Simulation summary

Task: estimate the DFT (LDA) result for a neutral F interstitial defect in diamond-cubic germanium (Fd-3m) (32-atom simulation cell, with respect to the elemental phases) (remark: doubtful: it includes the strain energy of another functional's geometry).
Answer: formation energy E_f -2.41 eV